DFT results

One Ne atom in SiO2 in a low-density amorphous state (at one cell's bottleneck, centred 2.95 Å from the nearest atom of the undisturbed glass, closest contact Ne to O 2.96 Å) was studied in r2SCAN on r2SCAN+rVV10 geometries (remark: not checked against measurements; the glass is a bond-switching model; the top is approximate, as no saddle converged), where its activation energy for permeation, from the gas phase to the top of the easiest path through the glass equals -0.03 eV and its migration barrier from the lowest-energy site to the highest saddle point on the most favorable path through the glass equals 0.02 eV.